Formula; System; Method; Remark; Result
t-ZrO2 (112) slab in vacuum (P42/nmc, 8 cation layers); indices for (a, b, c) = (3.6, 3.6, 5.2) Å, 3 HCl(ads) per 37 Å² on each side; one-shot HSE06 on r²SCAN+rVV10 orbitals and geometries; "not checked against measurements; the bare film is only metastable; it may have no barrier to the lower form; only metastable"; energy change from the bare film (per HCl taken up, negative if favorable) -1.422 eV
β-Si3N4(0001) with 6.0 NH2 and 6.0 NH per nm²; "etch step (*N)SiF3 + FNO(g) → *N(NO) + SiF4(g) (FNO breaking the last Si-N back bond; once the site has reacted with 2 HF), 1.50 nm² cell"; HSE06-D3(BJ)//r²SCAN+rVV10; not checked against measurements; "adsorption energy before reaction (negative if bound) -0.39 eV; reaction energy (from the separated reactants to the separated products) -1.26 eV; reaction energy (from the separated reactants to the separated products, at the best site found) -1.39 eV; reaction energy (from the separated reactants to the adsorbed products, before desorption) -1.50 eV; desorption energy of the gaseous product 0.24 eV"
amorphous gallium zinc oxide with an atomic Ga:Zn ratio of 2:1; "O atom (bonded to 2 Ga and 1 Zn; 2.73 Å from the defect) at an O vacancy holding one H (charge -1; as H on metal; the missing O was bonded to 2 Ga and 1 Zn; nearest metals Ga at 1.8 Å, Ga at 1.9 Å, Ga at 3.1 Å, Ga at 3.1 Å and Zn at 3.3 Å)"; r2SCAN; "such values missed their lab check; a learned potential made the glass; metals trap two of the electrons"; "quadrupole coupling C_Q of ¹⁷O 4.48 MHz; field-gradient asymmetry η 0.20"
a single Nb adatom on monolayer 1T-HfS2; -; transition-state theory on HSE06//r²SCAN+rVV10 with r²SCAN+rVV10's prefactor; "the same calculation in r2SCAN+rVV10 missed its lab check on barriers; may depend on the cell and k-mesh"; "rate per path of hopping in the easiest direction (25 °C) 2.7e-11 s⁻¹; rate per path of hopping in the easiest direction (100 °C) 1.3e-06 s⁻¹; rate per path of hopping in the easiest direction (250 °C) 0.29 s⁻¹; rate per path of hopping in the easiest direction (400 °C) 270 s⁻¹"
bare MgO(100); ordered monolayer of the thiol C18H38S (R-SH → RS* + H*, R = octadecyl, H* on a surface anion); rev-vdW-DF2; "this kind of calculation missed its lab check; at one density or more, protons moved, so the layer isn't quite the equation's product"; packing density with the lowest energy per molecule (out of 3.25, 3.79 and 4.55) 4.55 molecules/nm²
2H-MoSe2 (P63/mmc) with Ge on 2.08% of the Se sites (6.7×10²⁰ cm⁻³); bulk layered crystal, periodic array of neutral dopants, at the undoped r2SCAN+rVV10 lattice, no spin-orbit coupling; TASK on r²SCAN+rVV10 geometries; not checked against measurements; "shift of the valence band edge on doping (aligned at the host's cores) -0.077 eV; spectral weight kept by the valence band edge 82 %; share of the valence band edge on Ge 2.9 %; shift of the conduction band edge on doping (aligned at the host's cores) 0.012 eV; spectral weight kept by the conduction band edge 96 %; share of the conduction band edge on Ge 0.1 %"
reaction Co(EtCp)2* → Co(cyclo[C(CHCH3)CHCHCHCH])(EtCp)* + H* on Co(0001); -; harmonic transition-state theory on RPBE//rev-vdW-DF2; an adsorbate's ring lies on the surface, and has nearly left its metal; log10 of the backward rate constant in s⁻¹ (300 °C, per site at unit coverages) 10.6
amorphous InGaZnO4 generated with a cooling rate of 270 K/ps; "Zn atom (bonded to 4 O; 3.59 Å from the defect) at an O vacancy (charge +2; the missing O was bonded to 1 In, 1 Ga and 1 Zn; nearest metals Zn at 1.9 Å, In at 2.2 Å, Zn at 2.5 Å, Ga at 3.1 Å and Zn at 3.4 Å)"; r2SCAN; "such values missed their lab check; a learned potential made the glass; includes a lasting rearrangement of the glass"; "quadrupole coupling C_Q of ⁶⁷Zn -20.1 MHz; field-gradient asymmetry η 0.77"